According to PET-MAD-S 1.6 (machine-learned potential), a (11-20)-oriented AuInTe2 surface in P3m1 (d_slab = 4.5 Å) has a surface energy of 0.1 J/m2.